Task: estimate the GGA-PBEsol result for the band of the Si-O stretch of OH bonded to Hf and Si (one mode per cell) at the reacting site before the step O-Hf(OMe)3* + H2S → O-Hf(OMe)2(SH)* + MeOH (earlier: Hf(OMe)4 monomer binds at O-H and loses OMe as MeOH) on α-cristobalite SiO2(101) with 4.9 single silanols per nm² (1.6 nm² cell).
Answer: mean internuclear distance r of the bonds taking part in the stretch 1.673 Å